- Cu$_2$ZnSnO$_4$ (copper zinc tin oxide) (space group I-42m): r²SCAN+rVV10 cell volume per atom 11.6 Å^3/atom